formula, space group, functional, imaginary part of the film's refractive index at 248 nm, refractive index n of the film at 248 nm
LaNiSi, I41md, "r2SCAN, with independent particles", 1.78, 2.04
CsRbMgCd2Te4, P212121, "r2SCAN+rVV10 with the gap of HSE06, with independent particles", 1.49, 2.63
Ga4OSe4, Amm2, "r2SCAN with the gap of HSE06, with independent particles", 1.67, 3.29
hexagonal BaTiO3, -, "r2SCAN with the gap of HSE06, with independent particles", 0.72, 2.78
PtPHS, Pc, "r2SCAN with the gap of HSE06, with independent particles", 1.51, 3.12
Cu7Co6ScO14, R-3, "r2SCAN+U with the gap of HSE06, with independent particles", 1.79, 2.85
Li2ZrMoO6, R3, "r2SCAN+U with the gap of HSE06, with independent particles", 1.54, 3.01
Ti3V2O11, C2, "r2SCAN+U with the gap of HSE06, with independent particles", 1.36, 2.92
Li4Cu2Te3, P-3m1, "r2SCAN+D4 with the gap of HSE06, with independent particles", 1.02, 2.86
LiCuO2, C2/m, "r2SCAN+U with the gap of HSE06, with independent particles", 1.87, 1.88
KNbS2, P63/mmc, "r2SCAN with the gap of HSE06, with independent particles", 1.43, 3.05
Cu4Co3RhO8, R-3m, "r2SCAN+U with the gap of HSE06, with independent particles", 1.34, 3.11